Computed values

* BiSbSeTe₂ (Cm, No. 8): PET-MAD-S 1.6 (machine-learned potential) K0 22 GPa
* BP (P6̄m2, No. 187), ultrathin sheet, 2 layers thick: rev-vdW-DF2 (remark: doubtful) ionisation energy 5.36 eV
* hcp In (P63/mmc), (0001) surface, 10.5 Å film: DFT (r2SCAN) DOS within ~0.2 eV of EF 0.327 states/eV per atom
* ordered Mg₀.₅Zn₀.₅O (P3m1, No. 156), (112̄0) surface, 8.2 Å thick film: DFT (PBEsol) ionisation energy 5.76 eV
* chalcopyrite AgAlSe₂, (110) surface, 10.7 Å thick film: hybrid DFT (HSE06) ionisation energy 6.46 eV
* ordered Hf₀.₅Zr₀.₅O₂ (P2₁/m, No. 11), (010) surface, 7.1 Å thick film: PW91 (remark: doubtful: it includes the strain energy of another functional's geometry) surface energy γ 0.96 J/m2
* ordered In₀.₄Al₀.₆As₀.₆P₀.₄ (Imm2, No. 44): GFN1-xTB (tight binding) cell volume per atom 23.2 Å3/atom
* ordered Mo₀.₇₅W₀.₂₅PBr, ultrathin sheet: PW91 (remark: doubtful: it includes the strain energy of another functional's geometry) enthalpy of formation -0.16 eV atom⁻¹
* AuPdZn₂ (Fm3̄m, No. 225), (110) surface, 6.6 Å thick film: DFT (r2SCAN) surface energy γ 1.09 J/m2
* ordered LiCuSe₀.₅Te₀.₅ (P4mm, No. 99), neutral vacancy on the Te sublattice (V(Te)), relative to the pure elements, supercell of 24 atoms: PET-OMAD-S (machine-learned potential) energy of formation 2.27 eV
* TaSiC₂ (P6₃mc, No. 186): DFT (r2SCAN) DOS within ~0.4 eV of EF 0.333 states/eV per atom
* lonsdaleite Ge, (101̄0) surface, H-capped slab of thickness 13.8 Å: LAK ionisation energy 4.36 eV
* TaMoGe₂Si₂ (Amm2, No. 38): DFT (PBEsol) computed band gap 0.00 eV
* β-Si₃N₄, neutral vacancy on the N sublattice (V(N)) (site 2 of 2), 28-atom supercell, Si-rich conditions: DFT (PBEsol) energy of formation 3.64 eV
* WGeSi (Cm): PET-OMat-S (machine-learned potential) GH 138.6 GPa, VRH-averaged elastic modulus E 333.9 GPa
* Sn₂GeSi₃C₆ (P6̄2m, No. 189): DFT-LDA cell volume per atom 15.7 Å3/atom
* Fe₃Co₃O₈ (R3̄m, No. 166): DFT (PBEsol) lattice constant a 5.617 Å, cell length c 14.10 Å
* KIn₃ (Fm3̄m, No. 225), (110) surface, 5.4 Å thick film: DFT (PBEsol) ⟨dNN⟩ 3.154 Å, slab thickness between the outermost nuclei 4.662 Å, minimum atomic pair distance r_min 2.976 Å
* fcc Ru, (111) surface, 13.2 Å thick film: DFT (r2SCAN) DOS within ~0.2 eV of EF 1.278 states/eV per atom
* HfZr₂Ti₃N₆ (P1, No. 1), neutral vacancy on the N sublattice (V(N)) (next to 1 Hf, 3 Ti and 2 Zr), relative to the pure elements, supercell of 36 atoms: DFT (PBEsol) energy of formation 3.04 eV
* Ag₃Pb (Fm3̄m, No. 225): DFT (PBEsol) (remark: doubtful: the cell and its end members may not have kept one structure) alloy formation energy referenced to the Im3̄m phases of lead and silver 51.49 meV per atom
* FeB-type HfSi (Pnma, No. 62), neutral Si-on-Hf antisite defect (Si(Hf)), 32-atom simulation cell: DFT (PBEsol) mean outward displacement of first-shell atoms from the defect site -0.039 Å, maximum host-atom displacement 0.145 Å
* WReO₆ (P4/mmm, No. 123): DFT (PBEsol) (remark: doubtful) DOS within ~0.4 eV of EF 0.167 states/eV per atom
* PbCdSe₂ (Pmn2₁, No. 31), (100) surface, 8.1 Å thick film: HSE06@PBE EA 3.78 eV
* Cu₆In₃Al₂GaO₁₂ (P3̄1m, No. 162): BLYP (remark: doubtful) directional harmonic mean hole mass ⟨1/mh*⟩⁻¹ 3.661 m_e
* InCu3O2 (R-3m): DFT (r2SCAN) DOS within ~0.4 eV of EF 0.093 states/eV per atom
* BiSbTe₃ (P2/m, No. 10), ultrathin sheet, thickness 1 layer: PET-MAD-S 1.6+D3(BJ) (machine-learned potential) enthalpy of formation -0.15 eV atom⁻¹
* gamma-CsPbBr₃: PBE0@PBE computed band gap 4.45 eV
* Hf₃Ge₂ (P4/mbm, No. 127): DFT (PBEsol) lattice constant a 7.088 Å, cell length c 3.646 Å, ρ 12.34 g cm⁻³, ⟨dNN⟩ 2.682 Å, minimum atomic pair distance r_min 2.614 Å; vs experimental value: a = 7.06, c = 3.72 Å (U3Si2 type)
* ZnBi (Pbca, No. 61), (010) surface, 12.2 Å thick film: DFT (PBE) ⟨dNN⟩ 2.696 Å, slab thickness between the outermost nuclei 10.21 Å, minimum atomic pair distance r_min 2.615 Å
* Ti2N2O (Cmc21): DFT (PBE) (remark: doubtful) directional harmonic mean hole mass ⟨1/mh*⟩⁻¹ 1.800 m_e
* GaAlWO₆ (P4̄2₁m, No. 113), (100) surface, 9.2 Å thick film: DFT-LDA computed smallest direct gap 1.302 eV